Computed values

We ran PBEsol ΔSCF on r2SCAN+rVV10 geometries on a surface Hf atom (bonded to 6 O, and to O of the adsorbate; 2.0 Å below the adsorbate-free surface's top heavy atom) beside intact adsorbed acetylacetone (enol) on hydroxylated monoclinic HfO2(-111), with 2.3 terminal OH, 2.3 bridging OH and 2.3 H2O per nm² (coverage 0.76 per nm²) (remark: its lab check passed, but had no case like this; its calibration, in a metal, may not carry over; at best metastable, as a reacted form is lower; less sure for a transition metal in a compound) and found that its core-level Hf 4f7/2 binding energy (from the vacuum level of the adsorbate-free surface, calibrated to one measured line) is 20.76 eV. When the reaction O-H* + In(EtCp) → O-In* + EtCpH (first ligand exchange) on bixbyite In2O3(111) with a bridging hydroxyl coverage of 3.4 OH/nm² (1.78 nm² surface cell) is calculated with r2SCAN+rVV10 (remark: not checked against measurements; a bond of the adsorbed molecule has already changed), the adsorption energy before reaction (negative if bound) is -1.67 eV. When the reaction AlCl* + H* → Al* + HCl* on Al/Cu-terminated η2-CuAl(001) (axes b < c < a) is calculated with harmonic transition-state theory on rev-vdW-DF2 (remark: this method missed its lab check on barriers), the log10 of the forward rate constant in s⁻¹ (200 °C, per site at unit coverages) is -5.5, the log10 of the forward rate constant in s⁻¹ (300 °C, per site at unit coverages) is -2.2, the log10 of the forward rate constant in s⁻¹ (400 °C, per site at unit coverages) is 0.1 and the log10 of the backward rate constant in s⁻¹ (300 °C, per site at unit coverages) is 10.6. When an O atom (bonded to 3 In; 3.38 Å from the defect) at an O vacancy with one H 3.0 Å away (charge -1; as H on metal; the missing O was bonded to 2 In and 1 Zn; the metals nearest to the vacant site are In at 1.4 Å, In at 2.4 Å, Zn at 2.6 Å, Ga at 3.1 Å and In at 3.7 Å) in InGaZnO4 in a low-density amorphous state at 4.75 g/cm³ is calculated with r2SCAN (remark: not checked against measurements; a learned potential made the glass; metals trap two of the electrons, and in HSE06 such forms are almost never as stable as charge +1; without the cell's charged background, about 0.2 eV higher per unit of positive charge; with the core hole its sign may differ), the initial-state O 1s binding-energy shift (relative to its element's mean in the defect-free film) is -0.06 eV and the initial-state O 1s binding-energy shift (relative to the same atom without the defect) is -0.09 eV. We ran r2SCAN+rVV10 on the etch step COF2(g) → COF (on 1 Al and 1 N) + F (on 1 Al), with the surface's Al-N formed, and Al-N parted (COF2 breaking its C-F bond) on AlN(10-10) (clean surface) (0.93 nm² surface cell) (remark: crowded by its periodic images) and found that its highest occupied level of the slab (before the step, relative to vacuum) is -5.85 eV, its lowest unoccupied level of the slab (before the step, relative to vacuum) is -2.73 eV and its change in the cell's outward dipole (with the products adsorbed, from the surface before the step) is -0.41 e Å. When the gas-phase dissociation TiPh(OMe)3⁺ → TiPh(OMe)2⁺ (rearranged) + OCH3 is calculated with ωB97M-V//ωB97X-D3(BJ) (remark: not checked against measurements), the dissociation energy at 0 K is 2.64 eV. When the reaction HI* → H* + I* on Ir(111) precovered with 1.9 (Cp) per nm² (surface cell area 1.61 nm²) is calculated with harmonic transition-state theory on optB88-vdW//rev-vdW-DF2 (remark: the same calculation in rev-vdW-DF2 missed its lab check on clean surfaces' barriers; the layer has a lower arrangement that the search missed; counts from the reactant's rearranged layer; the top may be too high, as its layer is in a higher form than the reactant's; any barrier to entering the layer is left out; the saddle is mainly another motion than the bond's breaking), the log10 of the reaction probability per collision from the gas (300 °C, if the layer doesn't block it) is -0.2. We ran G0W0@ωB97X-D3(BJ)//ωB97X-D3(BJ) on gaseous MoO(NMe2)2 (name: bis(dimethylamido)oxomolybdenum) (remark: not checked against measurements) and found that its binding energy of occupied level 13 (counted from the highest, with levels of like energy grouped) is 15.8 eV, its binding energy of occupied level 14 (counted from the highest, with levels of like energy grouped) is 15.9 eV, its binding energy of occupied level 15 (counted from the highest, with levels of like energy grouped) is 16.5 eV, its binding energy of occupied level 16 (counted from the highest, with levels of like energy grouped) is 20.4 eV, its binding energy of occupied level 17 (counted from the highest, with levels of like energy grouped) is 23.2 eV and its binding energy of occupied level 18 (counted from the highest, with levels of like energy grouped) is 26.7 eV. When the reaction CH3CH(CH2)CH3* → CH3C(CH2)CH3* + H* on Al-terminated D023-ZrAl3(110) is calculated with r2SCAN+rVV10//rev-vdW-DF2 (remark: not checked against measurements), the reaction energy (each species adsorbed separately) is 0.18 eV. We ran HSE06 on rhenium at the gallium position (Re_Ga) in wurtzite gallium nitride (P6_3mc) (charge +2, spin 1, about C3v symmetry, nucleus: Ga with 4 N at 1.92 to 2.04 Å, 3.21 Å from the atom with the most spin, mean of 3 alike) (remark: the isotropic part lacks core polarization) and found that its isotropic ⁶⁹Ga hyperfine coupling a is 43.7 MHz and its axial ⁶⁹Ga hyperfine coupling b (A∥ = a + 2b) is 3.60 MHz. We ran rev-vdW-DF2 on the SiH3Cl* → SiH2Cl* + H* step on PtSi(011) with Si termination, axes b < a < c, and 6.3 Cl per nm² preadsorbed (surface cell area 1.58 nm²) (remark: this method missed its lab check on clean surfaces' barriers; the surface itself rearranges) and found that its reverse activation barrier from the separately adsorbed products is 0.73 eV. We ran r2SCAN molecular dynamics on one impact of a neutral 25 eV Ar atom on mixed H/Br-terminated Si(111) obtained by exchanging 5.2 H per nm² for Br on the fully H-capped top Si atoms (perpendicular incidence, target point 0.1 Å from the highest Si, line 0.11 Å from H lying 1.5 Å above the top and 0.10 Å from Si lying at the top, substrate at 0 K, depth zero at the host's highest atom and negative above it) (remark: one trajectory, not a mean) and found that its kinetic energy of the slab (at 35.3 fs) is 6.24 eV, its kinetic energy of the slab (at 47.2 fs) is 10.00 eV, its kinetic energy of the slab (at 154.3 fs) is 4.05 eV, its kinetic energy of the slab (at 260.7 fs) is 4.76 eV, its kinetic energy of the slab (at 300.9 fs) is 4.49 eV and its kinetic energy of the slab (at 357 fs) is 5.71 eV.